Calculated properties

According to HSE06 ΔSCF on r2SCAN geometries, an O atom (of a hydroxyl; neighbours Zn at 2.20 Å (which has 4 O), In at 2.21 Å (5 O), In at 2.26 Å (5 O); H at 0.975 Å; 0.97 Å from the defect) at interstitial H (charge +1; as a hydroxyl; nearest metals Zn at 2.6 Å, In at 2.6 Å, In at 2.7 Å, Zn at 2.9 Å and Zn at 3.1 Å) in amorphous InGaZnO4 of low density (5.24 g/cm³) (remark: a learned potential made the glass; without the cell's charged background, about 0.2 eV higher per unit of positive charge) has a core-level O 1s binding-energy shift (relative to its element's mean in the defect-free film) of 2.10 eV.

According to PBEsol ΔSCF on r2SCAN geometries, the (S_O + Zr_Si) complex in α-quartz SiO2 (charge 0, atom: O with 1 Si at 1.60 Å and 1 Zr at 1.94 Å, 1.9 Å from the defect) (remark: such values missed their lab check) has a core-level O 1s binding-energy shift (relative to the perfect crystal) of -1.06 eV.

According to r2SCAN ΔSCF, an O atom (of a hydroxyl; neighbours Zn at 1.98 Å (which has 4 O), In at 2.17 Å (5 O), In at 2.58 Å (5 O); H at 0.982 Å; 0.98 Å from the defect) at interstitial H (charge +1; as a hydroxyl; nearest metals Zn at 2.5 Å, In at 2.6 Å, In at 2.9 Å, In at 3.1 Å and Ga at 3.2 Å) in amorphous In-Ga-Zn oxide (In:Ga:Zn = 4:2:3) (remark: a learned potential made the glass; without the cell's charged background, about 0.2 eV higher per unit of positive charge) has a core-level O 1s binding-energy shift (relative to its element's mean in the defect-free film) of 1.86 eV.

According to r2SCAN ΔSCF on r2SCAN+rVV10 geometries, an O atom (in C2F3O2; bonded to C) of reacted CF3COOH (split into C2F3O2 (on Si) and H (on N)) on amorphous Si3N4 with NH2 and NH surface densities of 4.3 and 4.3 nm⁻², respectively (coverage 0.86 per nm²) (remark: not checked against measurements; one small patch, and a learned potential made the glass; the surface is metastable, as it has a lower form; other products may be lower; less sure, as electrons probably drifted into a level that the hole pulls down) has a core-level O 1s binding-energy shift (relative to O bonded to C in gaseous CF3COOH) of -2.37 eV and a final-state (screening) part of the O 1s shift (relative to O bonded to C in gaseous CF3COOH) of -1.48 eV.

According to RPBE ΔSCF on r2SCAN+rVV10 geometries, an O atom (bonded to H and C; donating an H bond to O) of intact adsorbed tBuCOOH on Mo(110) with half a monolayer of O adsorbed at three-fold hollows in a (2×1) pattern (coverage 0.89 per nm²) (remark: not checked against measurements) has a core-level O 1s binding-energy shift (relative to O bonded to H and C in gaseous tBuCOOH, after adding the adsorbate-free surface's work function) of -1.65 eV.

At the HSE06 ΔSCF level, an O atom (bonded to 1 H at 0.96 Å and 1 Si at 1.61 Å with an angle of 121°; 5.3 Å into the amorphous SiO2 from the interface) in a stack of SiO2/Si(001) stack (structure 3) (remark: atoms' shifts narrowly missed their lab check; one small model of the interface) shows a core-level O 1s binding-energy shift (relative to the mean line inside the amorphous SiO2) of -0.19 eV.

According to HSE06 ΔSCF on r2SCAN+rVV10 geometries, a surface O atom (bonded to 3 La; level with the surface's top heavy atom; one of 9 alike) of bare hexagonal La2O3(0001) (remark: its lab check passed, but had no case like this; the substrate's O line converged slowly; a little less sure, as it converged slowly) has a core-level O 1s binding-energy shift (relative to the substrate's own line) of -0.02 eV.

At the HSE06 ΔSCF level, an O atom (bonded to 1 Si at 1.60 Å and 1 In at 2.01 Å with an angle of 136°; 1.5 Å from the defect's centre; 1.1 Å into the amorphous SiO2 from the interface) at interstitial H (charge +1; at the interface) in a stack of amorphous InGaZnO4 with an amorphous SiO2 overlayer (remark: atoms' shifts narrowly missed their lab check; one small model of the interface; includes a wider rearrangement of the stack) shows a core-level O 1s binding-energy shift (relative to the same atom without the defect) of 1.31 eV.

According to LAK ΔSCF on r2SCAN geometries, an O atom (of a hydroxyl; neighbours Zn at 2.00 Å (which has 4 O), In at 2.18 Å (6 O); H at 0.976 Å; 0.98 Å from the defect) at interstitial H (charge +1; as a hydroxyl; nearest metals Zn at 2.4 Å, Zn at 2.4 Å, In at 2.7 Å, In at 3.4 Å and Ga at 3.5 Å) in amorphous In-Ga-Zn oxide (In:Ga:Zn = 2:2:1) (remark: a learned potential made the glass; without the cell's charged background, about 0.2 eV higher per unit of positive charge) has a core-level O 1s binding-energy shift (relative to its element's mean in the defect-free film) of 1.36 eV.

According to LAK ΔSCF on r2SCAN geometries, an O atom (neighbours Zn at 1.99 Å (which has 4 O), Zn at 2.04 Å (5 O), Zn at 2.05 Å (5 O), In at 2.14 Å (5 O); 3.56 Å from the defect) at an O vacancy (charge 0; the missing O was bonded to 2 In and 2 Zn; nearest metals In at 1.7 Å, Zn at 2.3 Å, In at 2.5 Å, Zn at 2.6 Å and Zn at 3.1 Å) in amorphous In-Zn-O with In:Zn = 1:3 (remark: not checked against measurements; a learned potential made the glass; it may ionize in a larger cell; includes a lasting rearrangement of the glass) has a core-level O 1s binding-energy shift (relative to its element's mean in the defect-free film) of -0.24 eV.

According to PBEsol ΔSCF on r2SCAN+rVV10 geometries, an O atom (bonded to H and O, and to Cu of the surface) of intact adsorbed H2O2 on bare Cu(111) surface (coverage 1.14 per nm²) (remark: not checked against measurements; at best metastable, as a reacted form is lower) has a core-level O 1s binding-energy shift (relative to O bonded to H and O in gaseous H2O2, after adding the adsorbate-free surface's work function) of -3.04 eV.

According to r2SCAN ΔSCF, an O atom (neighbours Ga at 1.86 Å (which has 4 O), Ga at 1.88 Å (4 O), Zn at 2.02 Å (4 O); 3.78 Å from the defect) at an O vacancy (charge 0; the missing O was bonded to 1 Ga and 2 Zn; nearest metals Zn at 1.4 Å, Ga at 1.5 Å, Zn at 2.2 Å, Ga at 3.2 Å and Ga at 3.5 Å) in amorphous Ga-Zn-O with Ga:Zn = 1:2 (remark: not checked against measurements; a learned potential made the glass) has a core-level O 1s binding-energy shift (relative to its element's mean in the defect-free film) of 0.51 eV.